GaHfTa2N2 (space group P63/mmc) by r²SCAN => interband ε2 (3 eV) 15, interband ε2 (5 eV) 6.2